Computed values

When the attack of aqueous HF2⁻ on the SiGe cluster model SiF3-Si(SiH3)2GeH3 with cleavage of the Si–Si bond (3 additional explicit H₂O, etchant at 1 mol L⁻¹, associative reaction path) is calculated with LC-ωPBE-D3(BJ)/SMD//B3LYP-D4 (remark: this method missed its lab check; no saddle was found, so a constrained structure stands in for it), the free energy of the Si–F bond-forming transition state TS1 relative to the isolated reactants at 25 °C is 29.6 kJ mol⁻¹.
When the aqueous cleavage of the Si-H bond of SiH(SiH3)F-H (a cluster model of silicon) by F⁻ (3 further explicit waters, etchant at 1 mol/L, associative path) is calculated with DLPNO-CCSD(T)/CBS//B3LYP-D4 plus ωB97M-V/SMD solvation (remark: this method missed its lab check; no saddle was found, so a constrained structure stands in for it), the free energy of the Si–F bond-forming transition state TS1 relative to the isolated reactants at 25 °C is 33.0 kJ mol⁻¹.
When the Si–Si bond of the Si cluster SiH(OH)2–SiH3 oxidized by aqueous CH3C(O)OOH in the presence of HF (3 additional explicit water molecules, 1 M preassociated etchant, stepwise oxidation) is calculated with ωB97M-V/SMD//B3LYP-D4 (remark: this method missed its lab check; in ωB97M-V/SMD it lies below a neighboring minimum, so is no barrier from that side), the Gibbs free energy difference ΔG at 25 °C of transition state 1 (Si-O formation accompanied by H transfer) with respect to the sum of the isolated reactants is 62.0 kJ mol⁻¹ and the free energy of the hydrogen-transfer transition state TS2 with respect to the isolated reactants at 25 °C is 60.5 kJ mol⁻¹.
We ran r²SCAN-D4/SMD//B3LYP-D4 on the aqueous cleavage of the Si-N bond of Si(SiH3)3-NHSiH3 (a cluster model of silicon-rich nitride) by acid hydrolysis with H3O⁺ (3 additional explicit H₂O, etchant at 1 mol L⁻¹, associative reaction path) (remark: this method missed its lab check; no saddle was found, so a constrained structure stands in for it) and found that its free energy of the Si–O bond-forming transition state TS1 relative to the isolated reactants at 25 °C is 51.5 kJ mol⁻¹.
We ran r²SCAN-D4/SMD//B3LYP-D4 on the wet-etch step in which aqueous OH⁻ breaks the Si-O bond of the SiO2 cluster model SiF3-OSi(OH)3 (4 additional explicit H₂O, etchant at 1 mol L⁻¹, associative reaction path) (remark: this method missed its lab check; the vibrations don't confirm a saddle) and found that its free energy of the Si–O bond-forming transition state TS1 relative to the isolated reactants at 25 °C is -23.6 kJ mol⁻¹.
When In(OH)2(H2O)–SbH2 + H2O (aqueous In–Sb cleavage, InSb cluster model) (hydrolysis pathway, in pure water, 3 extra water molecules treated explicitly) is calculated with ωB97M-V/C-PCM//B3LYP-D4 (remark: this method missed its lab check; includes the metal's uptake of water; the metal may hold too few waters), the Gibbs energy of the first transition state relative to the separated reactants (2 In-O bonds form and In-Sb breaks, 25 °C) is 94.7 kJ/mol, the ΔG(INT) vs. separated reactants, bond cleaved and no new non-water ligand on the metal, 25 °C is 85.6 kJ mol⁻¹, the free energy of the hydrogen-transfer transition state TS2 with respect to the isolated reactants at 25 °C is 105.3 kJ mol⁻¹ and the ΔG(separated reactants → product complex) at 25 °C is 52.9 kJ mol⁻¹.
We ran ωB97M-V/C-PCM//B3LYP-D4 on the aqueous cleavage of the Si-O bond of Si(OH)3-OH by water (2 further explicit waters, in pure water, associative path) (remark: this method missed its lab check; in ωB97M-V/SMD it lies below a neighboring minimum, so is no barrier from that side) and found that its Gibbs activation energy ΔG‡ of TS1 measured from the separate reactants (2 H transfers with formation of the Si-O bond, 25 °C) is 103.4 kJ mol⁻¹ and its G_rel of the second TS (Si–O bond rupture with 2 H transfers, 25 °C, isolated reactants = 0) is 103.9 kJ mol⁻¹.
We ran PBE0-D3(BJ)/SMD//B3LYP-D4 on the aqueous SiF3-NHSi(CH3)3 + HF + H3O⁺ reaction (Si–N cleavage, SiCN cluster model) (3 more waters included explicitly, 1 mol dm⁻³ etchant with its components already associated, proceeds associatively) (remark: this method missed its lab check; no saddle was found, so a constrained structure stands in for it) and found that its Gibbs free energy difference ΔG at 25 °C of transition state 1 (Si-F formation accompanied by H transfer) with respect to the sum of the isolated reactants is 42.7 kJ mol⁻¹.
We ran LC-ωPBE-D3(BJ)/SMD//B3LYP-D4 on W-O cleavage by aqueous acetic acid in a WO2(OH)-OWO2OH cluster representing WO3 (with 3 extra explicit water molecules and 1 M etchant, route where the new group first attaches to the metal) (remark: this method missed its lab check; includes the metal's uptake of water; the metal may hold too few waters; forms with a further bridge, which can be much lower, were left out) and found that its free energy of the W–O bond-forming transition state TS1 relative to the isolated reactants at 25 °C is -28.8 kJ mol⁻¹, its G(first intermediate) − G(separated reactants) at 25 °C (intermediate with the bond intact and a new non-water group on the metal) is -46.1 kJ mol⁻¹, its free energy of the hydrogen-transfer transition state TS2 with respect to the isolated reactants at 25 °C is -29.9 kJ mol⁻¹, its Gibbs energy of the 2nd intermediate with respect to the infinitely separated reactants at 25 °C (bond retained, new group other than water coordinated to the metal) is -29.8 kJ mol⁻¹ and its G(TS3, W-O breaking) − ΣG(isolated reactants) at 25 °C is -1.1 kJ mol⁻¹.
We ran r²SCAN-D4/SMD//B3LYP-D4 on the aqueous Al–As oxidation reaction between Br2 and the AlCl2(H2O)–AsH2 molecular cluster model of AlAs (reactants plus 3 explicit H2O, etchant conc. 1 M, multistep oxidative route) (remark: this method missed its lab check; no saddle was found, so a constrained structure stands in for it; includes the metal's uptake of water; the metal may hold too few waters) and found that its Gibbs free energy of the 1st TS referenced to reactants at infinite separation, As–Br forming and Br–Br cleaving, T = 25 °C is -14.2 kJ mol⁻¹.
We ran PBE0-D3(BJ)/SMD//B3LYP-D4 on the SiH(SiH3)2-H + H2O2 reaction (aqueous Si-H oxidation, cluster model of Si) (reactants plus 4 explicit H2O, etchant conc. 1 M, multistep oxidative route) (remark: this method missed its lab check; in ωB97M-V/SMD it lies below a neighboring minimum, so is no barrier from that side) and found that its Gibbs activation energy ΔG‡ of TS1 measured from the separate reactants (2 H transfers with formation of the Si-O bond, 25 °C) is 89.0 kJ mol⁻¹.
When Si–N bond cleavage by HF together with H3O⁺ in the silicon nitride cluster model Si(NH2)3-NHSiF3 in aqueous solution (3 more waters included explicitly, 1 mol dm⁻³ etchant with its components already associated, proceeds associatively) is calculated with ωB97M-V/C-PCM//B3LYP-D4 (remark: this method missed its lab check; no saddle was found, so a constrained structure stands in for it), the Gibbs activation energy ΔG‡ of TS1 measured from the separate reactants (2 H transfers with formation of the Si-F bond, 25 °C) is -16.7 kJ mol⁻¹.
When the aqueous cleavage of the Si-Ge bond of SiH2(GeH3)-GeH3 (a cluster model of SiGe) by water (2 further explicit waters, in pure water, direct path with no adduct) is calculated with LC-ωPBE-D3(BJ)/SMD//B3LYP-D4 (remark: this method missed its lab check; no saddle was found, so a constrained structure stands in for it), the Gibbs free energy of the first transition state (Si–O formation, Si–Ge cleavage and H transfer) relative to the separated reactants at 25 °C is 147.0 kJ mol⁻¹.
When the aqueous Si(OH)2F-OSiH3 + H3PO4 + H3O⁺ reaction (Si–O cleavage, SiO2 cluster model) (3 more waters included explicitly, 1 mol dm⁻³ etchant with its components already associated, proceeds associatively) is calculated with r²SCAN-D4/SMD//B3LYP-D4 (remark: this method missed its lab check), the free energy of the Si–O bond-forming transition state TS1 relative to the isolated reactants at 25 °C is 49.5 kJ mol⁻¹, the free energy of intermediate 1 (adduct) at 25 °C with respect to the separated reactants is 28.5 kJ mol⁻¹, the G_rel of intermediate 2 (adduct, 25 °C, reference: reactants at infinite separation) is 66.3 kJ mol⁻¹ and the ΔG(separated reactants → product complex) at 25 °C is 32.6 kJ mol⁻¹.
We ran PBE0-D3(BJ)/SMD//B3LYP-D4 on the aqueous Si-Si bond oxidation reaction Si(SiH3)(OH)2-SiH3 + H2O2 (cluster model of silicon) (reactants plus 4 explicit H2O, etchant conc. 1 M, multistep oxidative route) (remark: this method missed its lab check; in ωB97M-V/SMD it lies below a neighboring minimum, so is no barrier from that side) and found that its Gibbs free energy difference ΔG at 25 °C of transition state 1 (Si-O formation accompanied by H transfer) with respect to the sum of the isolated reactants is 63.6 kJ mol⁻¹.
When the aqueous cleavage of the Si-Si bond of SiH2F-SiH3 (a cluster model of silicon) by OH⁻ with N(CH3)4⁺ (3 further explicit waters, etchant at 1 mol/L, its parts already together, associative path) is calculated with r²SCAN-D4/SMD//B3LYP-D4 (remark: this method missed its lab check; no saddle was found, so a constrained structure stands in for it; in ωB97M-V/SMD it lies below a neighboring minimum, so is no barrier from that side), the free energy of the Si–O bond-forming transition state TS1 relative to the isolated reactants at 25 °C is 24.3 kJ mol⁻¹.
When the wet-etch step in which aqueous OH⁻ breaks the Ge-Si bond of the SiGe cluster model GeH2(SiH3)-SiH3 (4 additional explicit water molecules, 1 M etchant, direct pathway without adduct formation) is calculated with r²SCAN-D4/SMD//B3LYP-D4 (remark: this method missed its lab check; no saddle was found, so a constrained structure stands in for it), the Gibbs free energy of the first transition state (Ge–O formation, Ge–Si cleavage and H transfer) relative to the separated reactants at 25 °C is 126.5 kJ mol⁻¹.
When the wet-etch step in which aqueous F⁻ together with NH4⁺ breaks the Si-Ge bond of Si(GeH3)2(OH)-GeH3 (cluster model for SiGe) (3 more waters included explicitly, 1 mol dm⁻³ etchant with its components already associated, proceeds associatively) is calculated with PBE0-D3(BJ)/SMD//B3LYP-D4 (remark: this method missed its lab check; the vibrations don't confirm a saddle), the free energy of the Si–F bond-forming transition state TS1 relative to the isolated reactants at 25 °C is 51.1 kJ mol⁻¹.
When the cleavage of the Si–Si bond in the Si cluster model SiH(SiH3)2-SiH3 by aqueous F⁻ (6 additional explicit water molecules, 1 M etchant, direct pathway without adduct formation) is calculated with r²SCAN-D4/SMD//B3LYP-D4 (remark: this method missed its lab check; no saddle was found, so a constrained structure stands in for it), the free energy ΔG at 25 °C of the first activated complex, in which Si-F forms as Si-Si breaks, taking the separated reactants as zero is 121.2 kJ mol⁻¹.
When the aqueous oxidation of the Si-Si bond of SiH(SiH3)F-SiH3 (a cluster model of silicon) by ClO⁻ (3 further explicit waters, etchant at 1 mol/L, multistep oxidation) is calculated with ωB97M-V/C-PCM//B3LYP-D4 (remark: this method missed its lab check; no saddle was found, so a constrained structure stands in for it), the free energy of the Si–O bond-forming transition state TS1 relative to the isolated reactants at 25 °C is 32.1 kJ mol⁻¹.
When the SiH3-SiH3/OH⁻ etch reaction (silicon cluster model, Si-Si bond breaking, aqueous) (no further explicit waters, etchant at 1 mol/L, associative path) is calculated with DLPNO-CCSD(T)/CBS//B3LYP-D4 plus ωB97M-V/SMD solvation (remark: this method missed its lab check; the vibrations don't confirm a saddle; with so few waters the separated reactants lie too high, so the etchant seems too reactive), the free energy of the Si–O bond-forming transition state TS1 relative to the isolated reactants at 25 °C is 31.5 kJ mol⁻¹.
When the aqueous cleavage of the Si-O bond of Si(OH)3-OH by H2PO4⁻ (3 further explicit waters, etchant at 1 mol/L, associative path) is calculated with PBE0-D3(BJ)/SMD//B3LYP-D4 (remark: this method missed its lab check), the free energy of the Si–O bond-forming transition state TS1 relative to the isolated reactants at 25 °C is 38.6 kJ mol⁻¹, the free energy of intermediate 1 (adduct) at 25 °C with respect to the separated reactants is 37.6 kJ mol⁻¹, the free energy of the second transition state (2 hydrogen transfers) with respect to the isolated reactants at 25 °C is 54.2 kJ mol⁻¹, the G_rel of intermediate 2 (adduct, 25 °C, reference: reactants at infinite separation) is 48.0 kJ mol⁻¹ and the Gibbs free energy of the third intermediate (adduct) relative to the separated reactants at 25 °C is 45.8 kJ mol⁻¹.
When the aqueous cleavage of the Si-H bond of Si(OH)3-H by acid hydrolysis with H3O⁺ (3 further explicit waters, etchant at 1 mol/L, associative path) is calculated with r²SCAN-D4/SMD//B3LYP-D4 (remark: this method missed its lab check; in ωB97M-V/SMD it lies below a neighboring minimum, so is no barrier from that side; probably too high, as the hydronium must stay beside the bond), the Gibbs free energy difference ΔG at 25 °C of transition state 1 (Si-O formation accompanied by H transfer) with respect to the sum of the isolated reactants is 55.7 kJ mol⁻¹.
When the silicon nitride wet-etch step in which aqueous HF with H3PO4 breaks the Si-N bond of the model cluster Si(NH2)F2-NHSiH3 (3 more waters included explicitly, 1 mol dm⁻³ etchant with its components already associated, proceeds associatively) is calculated with PBE0-D3(BJ)/SMD//B3LYP-D4 (remark: this method missed its lab check; no saddle was found, so a constrained structure stands in for it), the Gibbs free energy difference ΔG at 25 °C of transition state 1 (Si-O formation accompanied by H transfer) with respect to the sum of the isolated reactants is 38.7 kJ mol⁻¹.